{"compound": "La2Cr2Si2N", "space_group": "C2/m", "method": "r2SCAN meta-GGA", "ρ × λ (worst axis) [×10⁻¹⁶ Ω m²]": 255}
{"compound": "BaCu2Sn2", "space_group": "I4/mmm", "method": "r2SCAN meta-GGA", "real part of the dielectric function at 633 nm": 2.1, "imaginary part of the dielectric constant at a wavelength of 633 nm": 16}
{"compound": "BaRb2P2O7", "space_group": "R32, No. 155", "method": "r2SCAN meta-GGA", "NN P–O separation [angstrom]": 1.52, "NN Ba–O separation [angstrom]": 2.66, "NN Rb–O separation [angstrom]": 2.94}
{"compound": "NpY6O12", "space_group": "R-3, No. 148", "method": "r²SCAN+U", "Y 4d orbital occupancy per atom": 1.2, "mean energy of the filled yttrium 4d states measured from the valence band edge [eV]": -2.11, "Np 6d orbital occupancy per atom": 1.7, "mean energy of the filled neptunium 6d states measured from the valence band edge [eV]": -3.37, "Np 5f orbital occupancy per atom": 3.5, "mean energy of the filled neptunium 5f states measured from the valence band edge [eV]": -1.42}
{"compound": "In6CoCa", "space_group": "P4/mmm, No. 123", "method": "r2SCAN meta-GGA", "average volume per atom [Å³/atom]": 24}
{"compound": "InNi2Tb2", "space_group": "Cmmm, No. 65", "method": "r2SCAN meta-GGA", "real part of the dielectric function at 633 nm": -5.3, "imaginary part of the dielectric constant at a wavelength of 633 nm": 17}
{"compound": "ZnErCsTe3", "space_group": "Cmcm, No. 63", "method": "r²SCAN+rVV10", "C44 [GPa]": 8.6, "C55 [GPa]": 18.7, "C66 [GPa]": 15.7}
{"compound": "ZnPd2Ba", "space_group": "Pmmn, No. 59", "method": "r2SCAN meta-GGA", "imaginary part of the interband dielectric function at 3 eV": 8.8, "imaginary part of the interband dielectric function at 5 eV": 3.8}